DFT results

a niobium carbide (100)/thorium silicate (110) junction was studied in r²SCAN+rVV10, where its smallest cross-interface atomic separation equals 2.24 Å and its interface dipole (ID) equals -0.09 eV.

Within r²SCAN+rVV10, a titanium digermanide (111)/arsenic telluride (001) junction is found to have a smallest cross-interface atomic separation of 2.47 Å and an interface dipole (ID) of -0.02 eV.

Within r²SCAN+rVV10, a sodium(110)/barium carbonate (100) junction is found to have a smallest cross-interface atomic separation of 2.32 Å and an interface dipole (ID) of 1.08 eV.

Within r²SCAN+rVV10, a cobalt aluminide (111)/cesium peroxide (011) junction is found to have a smallest cross-interface atomic separation of 3.25 Å and an interface dipole (ID) of 2.77 eV.

Within r²SCAN+rVV10, a ruthenium aluminide (111)/silica(110) (I4̄2d) junction is found to have a smallest cross-interface atomic separation of 1.76 Å.

a pentatungsten trisilicide (110)/hexagonal boron nitride (0001) junction was studied in r²SCAN+rVV10, where its smallest cross-interface atomic separation equals 3.42 Å and its interface dipole (ID) equals 0.67 eV.

a ScPd₃(100)/calcium selenide (100) junction was studied in r²SCAN+rVV10, where its smallest cross-interface atomic separation equals 2.55 Å and its interface dipole (ID) equals 1.51 eV.

Within r²SCAN+rVV10, Fm-3m Au(111) on P63/mmc BN(0001) is found to have a smallest cross-interface atomic separation of 3.34 Å and an interface dipole (ID) of 0.76 eV.